{"formula": "rhombohedral GaAlAsSb", "sg": "R3m, no. 160", "xc": "PBEsol", "V/N [Å³/atom]": 26}
{"formula": "HfPdSi4", "sg": "F222", "case": "at 20 GPa", "xc": "PBE", "N(E) within ~0.2 eV of E_F [states/eV per atom]": 0.436}
{"formula": "rock-salt lanthanum arsenide", "sg": "Fm-3m, no. 225", "case": "uniaxially strained by +1% along [111], zero transverse strain", "xc": "PET-OMAD-S (machine-learned potential)", "min. optical phonon freq. at Γ (imag. as negative) [cm-1]": 107.0}
{"formula": "trigonal GaB5N5P", "sg": "P3m1, no. 156", "case": "(0001) plane strained biaxially by +2.4%", "xc": "PBE", "energy difference ΔE with respect to the unstrained lattice [meV per atom]": 15.55, "mean in-plane stress σ_∥ (positive = tensile) [GPa]": 13.18}
{"formula": "Mn3Fe3GaSi", "sg": "R3m", "case": "+1% uniaxial strain along [0001]", "xc": "PBE", "remark": "doubtful", "average Poisson strain [%]": -0.168}
{"formula": "rhombohedral zinc metastannate", "sg": "R32, no. 155", "case": "(0001) plane strained biaxially by -2.4%", "experiment": "ZnSnO3 (phase not stated): band gap 3.5 eV (1e+20 carriers per cm³)", "xc": "HSE06@PBE", "calculated band gap E_g [eV]": 2.9}
{"formula": "orthorhombic nickel digermanide", "sg": "Cmce, no. 64", "case": "biaxially strained by +2% in the (001) plane, cell otherwise fixed", "xc": "r2SCAN", "remark": "doubtful", "energy difference ΔE with respect to the unstrained lattice [meV per atom]": 9.668}
{"formula": "FeCoB2", "sg": "Pmn21", "xc": "RPBE", "magnetic moment [μB per atom]": 0.3}